Sc3SnO (space group P4/mbm); r2SCAN; mean on site force constant (Sc) 123 N/m; mean on site force constant (Sn) 123 N/m; mean on site force constant (O) 117 N/m
MgAgPO4 (space group I-4); r2SCAN (remark: without LO-TO splitting); top optical phonon 1037 cm⁻¹
Ag2ZnSnTe4 (space group I-4), electrons; HSE06+SOC; Seebeck coefficient at 900 K (doping 1e+18 per cm³) -424 μV/K; Seebeck coefficient at 900 K (doping 1e+19 per cm³) -321 μV/K; Seebeck coefficient at 900 K (doping 1e+20 per cm³) -171 μV/K; Seebeck coefficient at 900 K (doping 1e+21 per cm³) -69 μV/K
In2Zn3Se6 (space group R3); r2SCAN+rVV10 and r2SCAN; largest shear thickness coupling k2 1.1 %; largest clamped film e31f 0.23 C/m²; largest harvesting figure 0.58 GPa
Ba5OSe4 (space group I4); r2SCAN; powder d 3.00 pm/V; largest d with pump and harmonic polarised alike 7.29 pm/V; Miller ratio 0.059 pm/V
CaAlO(BO3) (space group Ccc2), at 300 K; r2SCAN; lattice thermal conductivity 3.7 W/(m K); isotopically pure lattice thermal conductivity 3.8 W/(m K); lattice thermal conductivity in 100 nm grains 2.8 W/(m K); lattice thermal diffusivity 1.8 mm²/s; isochoric heat capacity 2.05 MJ/(m³ K); heat capacity weighted anharmonic linewidth percent of frequency 2.1
portlandite (slaked lime); r2SCAN+rVV10; energy above hull 0.0 meV/atom; cohesive energy 4.57 eV/atom; density 2.34 g/cm³ [measured: cohesive energy = 2097.9 kJ/mol, or 4.3487 eV per atom (298 K, standard enthalpy of atomisation), density = 2.24 g/cm³ (293 K)]
ZrZn2F8 (space group C2/m); r2SCAN (remark: without LO-TO splitting); top optical phonon 626 cm⁻¹
Bi3SiS6 (space group Cmc2_1); r2SCAN+rVV10 (remark: has imaginary modes; without LO-TO splitting); top optical phonon 519 cm⁻¹
gallium phosphite (Ga2(HPO3)3) (space group P6_3/m), evaluated at temperature T = 600 K; r2SCAN; lattice thermal conductivity within one 100 nm grain (a) 0.93 W/(m K); lattice thermal conductivity within one 100 nm grain (b) 0.93 W/(m K); lattice thermal conductivity within one 100 nm grain (c) 2.4 W/(m K)
InCdSbSe (space group R3m), evaluated at temperature T = 300 K; r2SCAN+rVV10; lattice thermal conductivity (a) 6.1 W/(m K); lattice thermal conductivity (b) 6.1 W/(m K); lattice thermal conductivity (c) 5.7 W/(m K)
Al6Ge5 (space group R-3c), at 600 K; r2SCAN; lattice thermal conductivity 3.0 W/(m K); isotopically pure lattice thermal conductivity 3.1 W/(m K); lattice thermal conductivity in 100 nm grains 1.8 W/(m K); lattice thermal diffusivity 1.5 mm²/s; isochoric heat capacity 2.01 MJ/(m³ K); heat capacity weighted anharmonic linewidth percent of frequency 4.3
CrAlMgS4 (space group Imma); r2SCAN; vibrational free energy (50 K) 49 meV/atom; vibrational free energy (100 K) 48 meV/atom; vibrational free energy (200 K) 37 meV/atom; vibrational free energy (298 K) 18 meV/atom; vibrational free energy (600 K) -80 meV/atom; vibrational free energy (1000 K) -269 meV/atom
Bi4Te5S (space group Cm); r2SCAN+SOC (remark: The undoped crystal's own electrons and holes change the coefficient by 10 μV/K or more up to 10¹⁹ per cm³ at 300 K, up to 10²⁰ at 600 K and up to 10²⁰ at 900 K, and the second set's often at heavier doping and lower temperature too. Those values, of which some even have their sign reversed, hang on the gap, and on giving electrons and holes the same relaxation time. r2SCAN usually makes a gap too narrow. HSE06 gives these bands a gap of 0.04 eV); undoped Seebeck coefficient (300 K) -11 μV/K; undoped Seebeck coefficient (600 K) -6 μV/K; undoped Seebeck coefficient (900 K) -7 μV/K
CsSi(P2O7)F (space group P21), electrons; r2SCAN+SOC; Seebeck coefficient at 300 K (doping 1e+18 per cm³) -411 μV/K; Seebeck coefficient at 300 K (doping 1e+19 per cm³) -220 μV/K; Seebeck coefficient at 300 K (doping 1e+20 per cm³) -72 μV/K
Ca3SrGe2 (space group Pmc2_1), evaluated at temperature T = 300 K; r2SCAN; lattice thermal conductivity (a) 1.4 W/(m K); lattice thermal conductivity (b) 1.2 W/(m K); lattice thermal conductivity (c) 1.4 W/(m K)
Ag2CdSiS4 (space group I-42m), electrons; HSE06+SOC; Seebeck coefficient at 600 K (doping 1e+18 per cm³) -395 μV/K; Seebeck coefficient at 600 K (doping 1e+19 per cm³) -206 μV/K; Seebeck coefficient at 600 K (doping 1e+20 per cm³) -68 μV/K
HfBi2CaO6 (space group R3), negative charge carriers (e⁻); HSE06+SOC; Seebeck coefficient at 300 K (doping 1e+18 per cm³) -570 μV/K; Seebeck coefficient at 300 K (doping 1e+19 per cm³) -373 μV/K; Seebeck coefficient at 300 K (doping 1e+20 per cm³) -183 μV/K; Seebeck coefficient at 300 K (doping 1e+21 per cm³) -49 μV/K
Ca2SrSe3 (space group P-3m1); r2SCAN+rVV10 (remark: without LO-TO splitting); top optical phonon 256 cm⁻¹
RhErSr3O6 (space group R-3c); r2SCAN; energy of formation -2.85 eV per atom
Cu3Mo2O8(OH)2 (space group P-1); r2SCAN; mean on site force constant (Cu) 198 N/m; mean on site force constant (Mo) 937 N/m; mean on site force constant (O) 287 N/m; mean on site force constant (H) 269 N/m
Sr5Se4S (space group I4/mmm), at 300 K; r2SCAN+rVV10; median free path (heat carriers) 37 nm; median speed (heat carriers) 2.2 km/s; median lifetime (heat carriers) 16 ps
MoN2 (space group P63/mmc), at 600 K; r2SCAN; cubic forces at classical thermal displacements percent of harmonic 14; four phonon percent of heat carrying phonons scattering 2; tunnelling percent of conductivity 0.00
Al2SeO6 (space group Pnnm), evaluated at temperature T = 600 K; r2SCAN; frequency below which heat is carried (50%) 118 cm-1; frequency below which heat is carried (90%) 317 cm-1